Computed values

Within HSE06 hybrid DFT, wurtz-stannite CdCu2SiSe4 (+2% uniaxial strain along [100]) is found to have a V/N of 23 Å3/atom.